Formula  Symmetry  Case  experiment  Functional  Remark  Result
titanium molybdenum silicide TiMoSi₄  Amm2, #38  under uniaxial strain of +0.8% in the [100] direction  -  DFT (PBEsol)  -  length of lattice vector a 3.602 Å; unit cell dimension b 3.445 Å; c lattice constant 13.38 Å; D_calc 5.122 g/cc; mean nearest-neighbour distance 2.494 Å; minimum first-shell distance around Si 2.420 Å
ordered Ga₀.₇₅Al₀.₂₅P  P3m1, #156  -  -  GLLB-SC  -  directional harmonic mean hole mass ⟨1/mh*⟩⁻¹ 0.348 mₑ
copper cadmium tin oxide Cu₂CdSnO₄  P-3m1, #164  -  -  PET-OMat-S (machine-learned potential)  -  mean atomic volume 15.1 Å³ per atom
PdAg₃ intermetallic  P-6m2, #187  -  -  DFT (PBEsol)  -  length of lattice vector a 2.815 Å; c lattice constant 9.357 Å; D_calc 11.12 g/cc; mean nearest-neighbour distance 2.810 Å
La  Im-3m, #229  at 4 GPa  La (high-temperature phase above 887 °C, Im-3m) at ambient pressure: a = 4.26 Å; La (γ, Im-3m) at ambient pressure: density = 5.98 g/cm³  DFT (r2SCAN)  -  length of lattice vector a 4.069 Å; D_calc 6.849 g/cc; mean nearest-neighbour distance 3.524 Å; minimum first-shell distance around La 3.524 Å; longest La–X distance (X = first-shell neighbor) 3.524 Å; volumetric change -12.63 %
ordered Ga₀.₅Al₀.₅N  R-3m, #166  (0001)-plane biaxial strain: +1%  -  PET-MAD-S 1.6 (machine-learned potential)  -  E_strained − E_unstrained 3.623 meV atom⁻¹; average in-plane stress (tensile positive) 6.515 GPa
B2 CsBr  -  at 3 GPa  CsBr (Pm-3m) at ambient pressure: band gap = 7.5 eV (mean value)  HSE06@PBE  -  calculated bandgap energy 5.85 eV
wurtzite GaN  P63mc  -0.75% biaxial strain in the (0001) plane  unstrained GaN (hexagonal, P63mc): band gap = 3.4 eV  GW (G₀W₀@PBE)  -  calculated bandgap energy 2.97 eV
TaRuN2  P-6m2  -  -  DFT (PBE)  -  mean atomic volume 10.8 Å³ per atom
lead oxide Pb₂O₃  P2₁/c, #14  -  -  DFT (PBEsol)  -  calculated bandgap energy 1.12 eV
Sc2Ru3Pd3C2  P-4m2  on the lattice of Sc2Ru3Ni3C2  -  DFT (PBE)  -  N(E) within ~0.2 eV of EF 0.443 states/eV per atom
SiC  P6₃/mmc, #194  -  SiC (phase not stated): density = 3200 kg/m³ (filament)  DFT (r2SCAN)  -  D_calc 4.008 g/cc; mean nearest-neighbour distance 2.025 Å; length of lattice vector a 2.856 Å; c lattice constant 4.702 Å; shortest interatomic distance involving Si 2.025 Å
Ce3ZrO8  C2/m  at 20 GPa  -  SevenNet-l3i5 (machine-learned potential)  -  lowest q = 0 optical phonon frequency ν_opt (minus sign if imaginary) 114.3 cm⁻¹
Mn₂AuZn intermetallic  P4/mmm, #123  -  -  PET-OMat-S (machine-learned potential)  not the ground state  E_form 0.01 eV atom⁻¹
Hf2GeSiO8  I-4  +2% biaxial strain in the (100) plane, other dimensions held  -  DFT (PBE)  -  directional harmonic mean hole mass ⟨1/mh*⟩⁻¹ 1.473 mₑ; average in-plane stress (tensile positive) 9.028 GPa
AlGe₂TaO₆  Fm-3m, #225  -  -  DFT (PBEsol)  -  E_form -2.03 eV atom⁻¹
Cr2WMoN4  P3m1  P3m1 order with 4% unlike pairs  -  r2SCAN+rVV10  doubtful: it includes the strain energy of another functional's geometry  energy difference ΔE with respect to the P3m1 arrangement having 9% dissimilar-atom pairs 12.78 meV atom⁻¹
Ti₃Ag₅ intermetallic  P4/mmm, #123  -  -  PET-OMat-S (machine-learned potential)  -  c11 107.4 GPa; c12 121.5 GPa; c13 91.97 GPa; c33 152.7 GPa; c44 60.09 GPa
Zr₁₀AlIn₆Sn intermetallic  P-31m, #162  -  -  DFT (PBEsol)  -  E_form -0.40 eV atom⁻¹
yttrium gallium nitride YGa₂N₃  P-3m1, #164  -  -  WC  -  mean atomic volume 11.1 Å³ per atom
ordered Sn₀.₅Ge₀.₅S₀.₅Se₀.₅  Pmc2₁, #26  (001)-plane biaxial strain: +2%  -  rev-vdW-DF2  -  longest Ge–X distance (X = first-shell neighbor) 2.584 Å; out-of-plane strain normal to (001) -1.109 %
SrMgTe4  P21/c  -  -  DFT (PBE)  doubtful  electron effective mass m* 0.53 mₑ
quaternary Heusler MnCoNiSn  -  -  -  SevenNet-l3i5 (machine-learned potential)  -  E_form -0.15 eV atom⁻¹
CeAlSn intermetallic  I4₁md, #109  (001)-plane biaxial strain: -2.4%  -  DFT (PBEsol)  -  total magnetic moment per atom 0.32 μB/atom